{"formula": "low-density non-crystalline InGaZnO4 (mass density 5.53 g/cm³)", "case": "Zn atom (bonded to 4 O at 1.92 to 1.99 Å), sample 1, generated by quenching, no defect introduced", "xc": "LAK on r2SCAN geometries", "remark": "such values missed their lab check; a learned potential made the glass", "zinc-67 quadrupolar coupling C_Q [MHz]": 26.1}